Calculated properties

r2SCAN run on orthorhombic Sr3Ir2Ge2 (Pbcm), Mössbauer hyperfine parameters of 193Ir finished: electric quadrupole splitting at the iridium nucleus = 5.40 mm/s, principal EFG component Vzz at the Ir site = 30.7 ×10²¹ V/m², (Vxx − Vyy)/Vzz at the Ir site = 0.95
r2SCAN run on triclinic Rb2Hg2IrO6 (P-1), Mössbauer hyperfine parameters of 193Ir finished: electric quadrupole splitting at the iridium nucleus = -6.57 mm/s, principal EFG component Vzz at the Ir site = -42.5 ×10²¹ V/m², (Vxx − Vyy)/Vzz at the Ir site = 0.10
r2SCAN run on hexagonal Ni6RhIr (P-6m2), Mössbauer hyperfine parameters of 193Ir finished: electric quadrupole splitting at the iridium nucleus = 0.19 mm/s, principal EFG component Vzz at the Ir site = 1.23 ×10²¹ V/m², (Vxx − Vyy)/Vzz at the Ir site = 0.00
r2SCAN run on monoclinic MgAu2Ge (P2_1/m), Mössbauer hyperfine parameters of 197Au finished: electric quadrupole splitting at the gold nucleus = 1.85 mm/s, principal EFG component Vzz at the Au site = 17.1 ×10²¹ V/m², (Vxx − Vyy)/Vzz at the Au site = 0.35